DFT results

monoclinic C16H20S2Si2 (P2_1/c); r2SCAN+rVV10 shifted to the HSE06 gap; efficiency of an ideal solar cell 0.5 μm thick by direct absorption: 3.5 %